DFT results

[GFN1-xTB (tight binding)] Ge3Si (space group P-6m2, hexagonal), +3% uniaxial deformation along [0001]: lowest optical phonon at the zone centre (negative if imaginary) = 46.00 cm⁻¹
[PET-OMAD-S+D3(BJ) (machine-learned potential)] PbSnSb2 (space group R3m): lowest optical phonon at the zone centre (negative if imaginary) = 16.61 cm⁻¹
[DFT (PBEsol)] rock-salt aluminum nitride, +2% uniaxial deformation along [111]: lowest optical phonon at the zone centre (negative if imaginary) = 439.2 cm⁻¹
[PET-OMAD-S (machine-learned potential)] Cd4Zn2S5Te (space group P3m1), at 1 GPa: lowest optical phonon at the zone centre (negative if imaginary) = 22.07 cm⁻¹
[rev-vdW-DF2] tungsten trisulfide (space group Pm-3m, cubic), (111) plane strained biaxially by +2.4% (remark: doubtful): lowest optical phonon at the zone centre (negative if imaginary) = 26.86 cm⁻¹
[MACE-MPA-0 (machine-learned potential)] Co6PbSb (space group P4/mmm): lowest optical phonon at the zone centre (negative if imaginary) = 50.14 cm⁻¹
[PBE+D3] wurtzite gallium antimonide: lowest optical phonon at the zone centre (negative if imaginary) = 76.50 cm⁻¹
[DFT (PBEsol)] rock-salt yttrium arsenide, -0.75% uniaxial deformation along [001]: lowest optical phonon at the zone centre (negative if imaginary) = 189.0 cm⁻¹
[DFT (PBEsol)] SnSSe, atomically thin sheet, biaxially strained in plane by +1.6%: lowest optical phonon at the zone centre (negative if imaginary) = 133.0 cm⁻¹
[PET-OMat-S (machine-learned potential)] HfCrCN (space group P3m1): lowest optical phonon at the zone centre (negative if imaginary) = 193.0 cm⁻¹
[SevenNet-0 (machine-learned potential)] BaSrZr2O6 (barium strontium zirconium oxide) (space group Pmm2, orthorhombic): lowest optical phonon at the zone centre (negative if imaginary) = 46.94 cm⁻¹
[PET-OMat-S (machine-learned potential)] Ni3Pb2 intermetallic (space group R-3m, rhombohedral): lowest optical phonon at the zone centre (negative if imaginary) = 61.09 cm⁻¹